First-principles data

K₂LiHoCl₆ [P2₁/c] by r²SCAN+rVV10 -> nearest neighbours (Li–Cl) 2.54 Å, nearest neighbours (Ho–Cl) 2.60 Å, nearest neighbours (K–Cl) 3.12 Å
CuPt-ordered GaAlAs₂ by r2SCAN -> elastic constant (C11) 144 GPa, elastic constant (C12) 43.9 GPa, elastic constant (C13) 34.6 GPa, elastic constant (C33) 153 GPa, elastic constant (C44) 40.8 GPa, elastic constant (C14) -12.6 GPa
Tl₂PuBr₆ [P2₁/c] by r²SCAN+U -> volume 36 Å³ per atom
La₂SiAt₂ [P3̄m1] by r²SCAN+rVV10 shifted to the HSE06 gap -> computed onset above band gap 0.12 eV, onset of direct absorption at 10 per μm 0.74 eV, direct absorption at 589 nm 28 per μm, efficiency of an ideal solar cell 0.5 μm thick by direct absorption 16.8 %
gunningite (ZnSO₄·H₂O) by HSE06 -> computed least direct gap 6.63 eV, computed band gap with spin-orbit coupling 6.62 eV
Zr₃TiGa₂ [Cmmm] by r2SCAN -> resistivity times mean free path along worst axis 34.9 ×10⁻¹⁶ Ω m²
Ti₃InN [Cmmm] by r2SCAN -> field gradient Vzz (N) 0.74 ×10²¹ V/m², field gradient's asymmetry (N) 0.88, quadrupole coupling size (N) 0.366 MHz, highest NQR line (N) 0.355 MHz
ZrNbNi [P2₁/m] by r2SCAN -> volume 17 Å³ per atom
NaMn(AsO₄)(CO₃) [P2₁] by HSE06 -> sizes of the largest moments within atomic spheres (Mn) 2.71 μB
AcPuN₂Br [P2₁/m] by r²SCAN shifted to the HSE06 gap -> refractive index at long wavelengths 2.47, electronic permittivity 6.08, refractive index at 589 nm 2.57, birefringence at long wavelengths 0.476, birefringence at 589 nm 0.720, onset of direct absorption at 1 per μm 1.89 eV
BaRhPtIn₂ [P4/nmm] by r2SCAN -> electrons per atom (filled shells, Ba 5p) 5.9, band centre from the Fermi level (filled shells, Ba 5p) -13.40 eV, electrons per atom (filled shells, Rh 4d) 8.6, band centre from the Fermi level (filled shells, Rh 4d) -1.81 eV, electrons per atom (filled shells, Pt 5d) 9.2, band centre from the Fermi level (filled shells, Pt 5d) -3.00 eV
LuOBr (lutetium oxybromide) [P4/nmm] by r²SCAN + spin-orbit coupling -> valence split off energy 0.32 eV, valence spin splitting 0.00 meV, valence spin splitting coefficient α 0.00 eV Å, conduction spin splitting 0.00 meV, conduction spin splitting coefficient α 0.00 eV Å